{"formula": "Ru(0001) with adsorbed cyclo-C(CHC)CHCHCHCHCH", "xc": "rev-vdW-DF2", "shortest bond from adsorbate C to surface Ru [Å]": 2.02, "longest C-C bond length within the adsorbate [Å]": 1.46}